Computed values

compound & space group & case & experimental value & theory & remark & result \\
\hline
CsK$_2$Sb(110) slab & #225 & 6.0 Å film & CsK2Sb (cubic, AlCu2Mn type, Fm-3m): band gap = 1.0 eV (p-type) & HSEsol & - & calculated E$_g$^dir 0.564 eV \\
TaW$_2$SnS$_8$ & #156 & neutral Ta on the W site (TaW) (site 2 of 2), 36-atom cell, from the pure elements & - & mBEEF & doubtful: it includes the strain energy of another functional's geometry & energy of formation -1.14 eV \\
Ag$_3$GeS$_4$ & #121 & Se at the S position (SeS), 1 in 16 & - & DFT-PBEsol & - & density of states N(E) averaged over approximately E$_F$ ± 0.4 eV 0.505 states/eV per atom \\
Sc$_4$In$_2$AlN$_7$ & #44 & neutral In on the Sc site (InSc) (site 4 of 4), 28-atom cell, from the pure elements & - & PET-OMAD-S (machine-learned potential) & - & energy of formation 4.79 eV \\
δ-AuSn & - & - & - & optB88-vdW & - & density of states N(E) averaged over approximately E$_F$ ± 0.4 eV 0.323 states/eV per atom \\
MnIr$_2$Al$_3$ & #123 & - & - & DFT-r2SCAN & - & calculated E$_g$ 0.00 eV \\
AlInGa6Te4Se4 & P1 & - & - & rev-vdW-DF2 & doubtful: the gap is so narrow that the bands may be inverted & hole effective mass (harmonic mean over directions) 0.173 m₀ \\
BaCuF6 & R-3m & - & - & DFT-r2SCAN & - & calculated E$_g$ 0.00 eV \\